At the rev-vdW-DF2 level, SiF3I on Si-terminated RhSi(011) in the MnP structure, indexed with b < a < c shows a change in zero-point energy upon adsorption of 0.01 eV, a net charge of the adsorbed species by Bader analysis of 0.01 e, a work function change upon adsorption at one adsorbate per 1.58 nm² of -0.03 eV and a highest harmonic wavenumber of the adsorbate of 945 1/cm.

At the rev-vdW-DF2 level, adsorbed SiH3N(C(CH3)(NCH3))(CH3) on the Co/Si-terminated (100) surface of CoSi (remark: some starts fell apart, so it may be short-lived) shows a change in zero-point energy upon adsorption of 0.04 eV, a net charge of the adsorbed species by Bader analysis of -0.21 e, a work function change upon adsorption at one adsorbate per 1.17 nm² of -1.27 eV and a highest harmonic wavenumber of the adsorbate of 3047 1/cm.

According to rev-vdW-DF2, CH2CCH2 adsorbed on Si-terminated t-WSi2(112) has a change in zero-point energy upon adsorption of 0.07 eV, a net charge of the adsorbed species by Bader analysis of -1.87 e, a work function change upon adsorption at one adsorbate per 1.24 nm² of -0.39 eV and a highest harmonic wavenumber of the adsorbate of 2969 1/cm.

According to rev-vdW-DF2, Ru(tmm)(CO)3 adsorbed on Ru(10-11) (tmm: trimethylenemethane) has a change in zero-point energy upon adsorption of -0.12 eV, a net charge of the adsorbed species by Bader analysis of -1.28 e, a work function change upon adsorption at one adsorbate per 1.59 nm² of -0.32 eV and a highest harmonic wavenumber of the adsorbate of 3117 1/cm.

At the rev-vdW-DF2 level, Si-terminated HfSi(210) (lattice constants b < c < a) with adsorbed SiClI3 (remark: an adsorbate has partly split; a pose with a barely broken bond is lower; some starts fell apart, so it may be short-lived) shows a change in zero-point energy upon adsorption of -0.03 eV, a net charge of the adsorbed species by Bader analysis of -1.49 e, a work function change upon adsorption at one adsorbate per 1.07 nm² of 0.30 eV and a highest harmonic wavenumber of the adsorbate of 255 1/cm.

According to rev-vdW-DF2, CH3C(CH2)NH2(ads) on NiAl(110) with Al/Ni termination has a change in zero-point energy upon adsorption of 0.05 eV, a net charge of the adsorbed species by Bader analysis of -0.07 e, a work function change upon adsorption at one adsorbate per 0.94 nm² of -1.04 eV and a highest harmonic wavenumber of the adsorbate of 3405 1/cm.

According to rev-vdW-DF2, CO2(ads) on RhAl(110) with Al/Rh termination has a change in zero-point energy upon adsorption of -0.01 eV, a net charge of the adsorbed species by Bader analysis of -1.31 e, a work function change upon adsorption at one adsorbate per 1.01 nm² of 0.40 eV and a highest harmonic wavenumber of the adsorbate of 1305 1/cm.

At the rev-vdW-DF2 level, CH3F adsorbed on Si-terminated Mo3Si(110) shows a change in zero-point energy upon adsorption of 0.03 eV, a net charge of the adsorbed species by Bader analysis of -0.04 e, a work function change upon adsorption at one adsorbate per 1.35 nm² of -0.41 eV and a highest harmonic wavenumber of the adsorbate of 3063 1/cm.

According to rev-vdW-DF2, SiI3CH2CHCH2 adsorbed on Si-terminated NiSi2(111) has a change in zero-point energy upon adsorption of 0.02 eV, a net charge of the adsorbed species by Bader analysis of -1.12 e, a work function change upon adsorption at one adsorbate per 1.15 nm² of -0.19 eV and a highest harmonic wavenumber of the adsorbate of 2961 1/cm.

At the rev-vdW-DF2 level, AlHCl2* on Mo(110) (remark: some starts fell apart, so it may be short-lived) shows a change in zero-point energy upon adsorption of 0.01 eV, a net charge of the adsorbed species by Bader analysis of -0.38 e, a work function change upon adsorption at one adsorbate per 1.12 nm² of -0.13 eV and a highest harmonic wavenumber of the adsorbate of 1320 1/cm.

According to rev-vdW-DF2, Al(CH3CH(CH2)CH3)2F on Al/Co-terminated CoAl(110) (remark: some starts fell apart, so it may be short-lived) has a change in zero-point energy upon adsorption of -0.09 eV, a net charge of the adsorbed species by Bader analysis of -0.24 e, a work function change upon adsorption at one adsorbate per 1.6 nm² of -0.29 eV and a highest harmonic wavenumber of the adsorbate of 3031 1/cm.

At the rev-vdW-DF2 level, chd adsorbed on Si-terminated C54-TiSi2(111) (chd: 1,3-cyclohexadiene) shows a change in zero-point energy upon adsorption of 0.04 eV, a net charge of the adsorbed species by Bader analysis of -1.21 e, a work function change upon adsorption at one adsorbate per 1.36 nm² of -0.44 eV and a highest harmonic wavenumber of the adsorbate of 3068 1/cm.

According to rev-vdW-DF2, AlH(CH3)I adsorbed on Al-terminated γ-TiAl(110) (remark: some starts fell apart, so it may be short-lived) has a change in zero-point energy upon adsorption of 0.03 eV, a net charge of the adsorbed species by Bader analysis of -0.99 e, a work function change upon adsorption at one adsorbate per 1.37 nm² of 0.31 eV and a highest harmonic wavenumber of the adsorbate of 3009 1/cm.

At the rev-vdW-DF2 level, Al(C2H5)2Cp adsorbed on Al-terminated θ-CuAl2(001) shows a change in zero-point energy upon adsorption of -0.05 eV, a net charge of the adsorbed species by Bader analysis of -1.67 e, a work function change upon adsorption at one adsorbate per 1.83 nm² of -0.35 eV and a highest harmonic wavenumber of the adsorbate of 3084 1/cm.

According to rev-vdW-DF2, the Zn(C2H5)(acac) surface species on the (111) facet of Rh (acac: acetylacetonate) has a change in zero-point energy upon adsorption of -0.07 eV, a net charge of the adsorbed species by Bader analysis of -0.06 e, a work function change upon adsorption at one adsorbate per 1.57 nm² of -0.81 eV and a highest harmonic wavenumber of the adsorbate of 3029 1/cm.

According to rev-vdW-DF2, Si2Cl6(ads) on Ti5Si3(0001) with Si/Ti termination (remark: the program warned about an electronic state; some starts fell apart, so it may be short-lived) has a change in zero-point energy upon adsorption of 0.01 eV, a net charge of the adsorbed species by Bader analysis of -0.31 e, a work function change upon adsorption at one adsorbate per 1.44 nm² of -0.38 eV and a highest harmonic wavenumber of the adsorbate of 570 1/cm.

At the rev-vdW-DF2 level, AlFI2(ads) on IrAl(110) with Al/Ir termination (remark: some starts fell apart, so it may be short-lived) shows a change in zero-point energy upon adsorption of 0.01 eV, a net charge of the adsorbed species by Bader analysis of 0.43 e, a work function change upon adsorption at one adsorbate per 1.02 nm² of 0.16 eV and a highest harmonic wavenumber of the adsorbate of 802 1/cm.

According to rev-vdW-DF2, cyclo[CH2CH2CH2CH2CHCH](ads) on Co(0001) has a change in zero-point energy upon adsorption of -0.07 eV, a net charge of the adsorbed species by Bader analysis of -0.37 e, a work function change upon adsorption at one adsorbate per 0.85 nm² of -1.12 eV and a highest harmonic wavenumber of the adsorbate of 2973 1/cm.

According to rev-vdW-DF2, Al(C2H5)I2* on Al-terminated Al3Ta(110) has a change in zero-point energy upon adsorption of 0 eV, a net charge of the adsorbed species by Bader analysis of -0.83 e, a work function change upon adsorption at one adsorbate per 1.4 nm² of 0.31 eV and a highest harmonic wavenumber of the adsorbate of 2968 1/cm.

At the rev-vdW-DF2 level, cyclo[CH(CH3)CH2CH2CH2CH2] adsorbed on Si-terminated ZrSi2(021) (axes c < a < b) shows a change in zero-point energy upon adsorption of -0.01 eV, a net charge of the adsorbed species by Bader analysis of -0.08 e, a work function change upon adsorption at one adsorbate per 0.92 nm² of -0.32 eV and a highest harmonic wavenumber of the adsorbate of 2992 1/cm.

At the rev-vdW-DF2 level, CH3NC(CH3)NCH2* on Ir(111) shows a change in zero-point energy upon adsorption of 0.09 eV, a net charge of the adsorbed species by Bader analysis of -0.31 e, a work function change upon adsorption at one adsorbate per 1.03 nm² of -1.65 eV and a highest harmonic wavenumber of the adsorbate of 3068 1/cm.

According to rev-vdW-DF2, cyclo[CH2CH2CH2CHCH](ads) on Cu(111) has a change in zero-point energy upon adsorption of 0 eV, a net charge of the adsorbed species by Bader analysis of 0.02 e, a work function change upon adsorption at one adsorbate per 0.9 nm² of -0.97 eV and a highest harmonic wavenumber of the adsorbate of 3065 1/cm.

According to rev-vdW-DF2, SiO adsorbed on Al-terminated RuAl(100) has a change in zero-point energy upon adsorption of 0.04 eV, a net charge of the adsorbed species by Bader analysis of -1.94 e, a work function change upon adsorption at one adsorbate per 1.07 nm² of 0.61 eV and a highest harmonic wavenumber of the adsorbate of 582 1/cm.

At the rev-vdW-DF2 level, adsorbed cyclo-CH(SiH3)CHCHCHCH on the Si-terminated (210) surface of TiSi (indexed with b < c < a) shows a change in zero-point energy upon adsorption of 0 eV, a net charge of the adsorbed species by Bader analysis of -0.59 e, a work function change upon adsorption at one adsorbate per 0.97 nm² of -0.32 eV and a highest harmonic wavenumber of the adsorbate of 3134 1/cm.

At the rev-vdW-DF2 level, WO2* on W(110) shows a change in zero-point energy upon adsorption of 0.03 eV, a net charge of the adsorbed species by Bader analysis of -1.19 e, a work function change upon adsorption at one adsorbate per 1.14 nm² of -0.01 eV and a highest harmonic wavenumber of the adsorbate of 645 1/cm.

According to rev-vdW-DF2, cyclo[CH(SiI3)CHCHCHCH] on Ru/Si-terminated CsCl-type RuSi(110) has a change in zero-point energy upon adsorption of 0.02 eV, a net charge of the adsorbed species by Bader analysis of -0.27 e, a work function change upon adsorption at one adsorbate per 0.97 nm² of -0.42 eV and a highest harmonic wavenumber of the adsorbate of 3103 1/cm.

At the rev-vdW-DF2 level, C2H4 adsorbed on Si-terminated t-MoSi2(112) shows a change in zero-point energy upon adsorption of 0.07 eV, a net charge of the adsorbed species by Bader analysis of -1.15 e, a work function change upon adsorption at one adsorbate per 1.24 nm² of -0.24 eV and a highest harmonic wavenumber of the adsorbate of 3005 1/cm.

At the rev-vdW-DF2 level, NiCp2 adsorbed on Ni/Si-terminated NiSi(010) (axes b < a < c) shows a change in zero-point energy upon adsorption of 0.04 eV, a net charge of the adsorbed species by Bader analysis of -1.05 e, a work function change upon adsorption at one adsorbate per 1.73 nm² of -0.51 eV and a highest harmonic wavenumber of the adsorbate of 3158 1/cm.

At the rev-vdW-DF2 level, CpH adsorbed on Si-terminated IrSi(011) (axes b < a < c) shows a change in zero-point energy upon adsorption of 0.06 eV, a net charge of the adsorbed species by Bader analysis of -1.12 e, a work function change upon adsorption at one adsorbate per 1.57 nm² of -0.41 eV and a highest harmonic wavenumber of the adsorbate of 3098 1/cm.

According to rev-vdW-DF2, SiCl4* on Si-terminated TaSi2(10-12) has a change in zero-point energy upon adsorption of 0.02 eV, a net charge of the adsorbed species by Bader analysis of -0.05 e, a work function change upon adsorption at one adsorbate per 1.53 nm² of -0.09 eV and a highest harmonic wavenumber of the adsorbate of 594 1/cm.

According to rev-vdW-DF2, PF3 on Ni-terminated δ-Ni2Si(100), axes b < a < c has a change in zero-point energy upon adsorption of 0.05 eV, a net charge of the adsorbed species by Bader analysis of -0.02 e, a work function change upon adsorption at one adsorbate per 1.05 nm² of 0.23 eV and a highest harmonic wavenumber of the adsorbate of 824 1/cm.

At the rev-vdW-DF2 level, PtF6* on Si-terminated PtSi(011) (setting with b < a < c) (remark: some starts fell apart, so it may be short-lived) shows a change in zero-point energy upon adsorption of 0.01 eV, a net charge of the adsorbed species by Bader analysis of -1.89 e, a work function change upon adsorption at one adsorbate per 1.58 nm² of 1.29 eV and a highest harmonic wavenumber of the adsorbate of 605 1/cm.